| Compound | Space group | System | Theory | Remark | Result |
|---|---|---|---|---|---|
| Al2Ga6Te3Se3S2 | Pm | - | r²SCAN+D3(BJ) | - | atomic volume 26.0 Å³/atom |
| Zr2SnPtS8 | C2/m | sheet, 2 layers | optB88-vdW | - | E_vac − E_VBM 6.60 eV |
| Sr2RuHfO6 | I4/m | F substituting for O (4-fold site), 8.33% F | DFT (LDA) | doubtful: the average over energy may be far from the value at the Fermi level itself, and can even change the other way | near-Fermi-level density of states (DOS, window half-width ≈ 0.4 eV) 0.366 states/eV per atom; spin polarization around the Fermi energy -49.44 % |
| (101) CuO surface | P4_2/mmc | 7.7 Å slab | DFT (PBE) | - | average nearest-neighbor distance 1.880 Å; geometric slab thickness excluding atomic radii 6.209 Å; minimum distance between any two atoms 1.843 Å |
| (0001) hcp Ru surface | P6_3/mmc | 8.5 Å slab | PET-MAD-S 1.6 (machine-learned potential) | - | surface energy per unit area 2.75 J/m2 |
| wurtzite SiGe | P63mc | (11-20) surface, 11.9 Å film, hydrogen-capped | DFT (PBE) | - | slab thickness between the outermost non-H nuclei 9.788 Å; closest contact distance among atoms other than hydrogen 2.402 Å |
| Pb2CdAs2 | Cmc21 | (100) surface, 4.5 Å film | DFT (PBE) | - | average nearest-neighbor distance 2.737 Å; geometric slab thickness excluding atomic radii 3.896 Å; minimum distance between any two atoms 2.626 Å |
| Mg3Zn2O5 | I4/mmm | - | r²SCAN0+D4 | - | theoretical largest energy gap near the Fermi level 5.288 eV; theoretical energy gap between occupied and unoccupied states 5.288 eV |
| Na6MnTe4 | P63mc | - | HSEsol | - | theoretical largest energy gap near the Fermi level 2.207 eV; theoretical energy gap between occupied and unoccupied states 2.207 eV; largest on-site spin moment 4.381 Bohr magnetons |
| SrMg2CS | P3m1 | - | DFT (PBEsol) | - | a-axis lattice constant 3.952 Å; unit-cell edge length c 7.020 Å |
| AlVC2 | P6_3mc | Va(Al)^0 center, 32-atom supercell, referenced to the pure elements | MACE-MPA-0 (machine-learned potential) | - | energy of formation 4.64 eV |
| ZnNi2O4 | I4_1/a | - | DFT (PBEsol) | - | a-axis lattice constant 5.784 Å; unit-cell edge length c 8.116 Å |
| CoNiPt2 | I4/mmm | - | MACE-MPA-0 (machine-learned potential) | - | E_f -0.10 eV atom⁻¹ |
| Mn2V2O7 | C2/m | (010) surface, 4.3 Å film | DFT (LDA) | - | average nearest-neighbor distance 1.753 Å; geometric slab thickness excluding atomic radii 2.856 Å; minimum distance between any two atoms 1.687 Å |
| NiAs-type TiAs | - | at a (0001) biaxial strain of -0.8% | DFT (r2SCAN) | - | near-Fermi-level density of states (DOS, window half-width ≈ 0.4 eV) 0.725 states/eV per atom |
| δ-Pd2Al3 | P-3m1 | Al(Pd)^0 center, simulation box of 30 atoms | DFT (PBE) | - | near-Fermi-level density of states (DOS, window half-width ≈ 0.4 eV) 0.222 states/eV per atom |
| (010) Hf2CN surface | Pmmn | 4.6 Å slab | DFT (r2SCAN) | - | theoretical E_g 0.00 eV |
| LiAl3 | - | thin film exposing the (100) face, ~10 Å thick, outermost Al replaced by Mg | PW91 | - | near-Fermi-level density of states (DOS, window half-width ≈ 0.2 eV) 0.417 states/eV per atom |
| Au4Zn3Cd | R-3m | - | DFT (PBEsol) | - | E_f -0.11 eV atom⁻¹ |
| MoRuN2 | P63/mmc | (11-20) surface, 7.2 Å film | PW91 | - | near-Fermi-level density of states (DOS, window half-width ≈ 0.2 eV) 0.577 states/eV per atom |
| ZnSnBr6 | R3 | 2D slab, 1-layer slab | PBE+D3 | - | E_vac − E_VBM 7.22 eV |
| (11-20) InGaAlN3 surface | P3m1 | 8.2 Å slab | DFT (PBE) | - | E_vac − E_VBM 5.22 eV |
| Ga4AsSb3 | Amm2 | Vac(As)^0 center, simulation box of 32 atoms | DFT (PBE) | - | mean outward relaxation of the nearest neighbours around the defect -0.001 Å; maximum host-atom displacement 0.636 Å |
| Au4PbSiP4 | Amm2 | - | PET-MAD-S 1.6 (machine-learned potential) | - | Γ-point frequency of the computational cell's topmost phonon branch 508.1 cm-1 |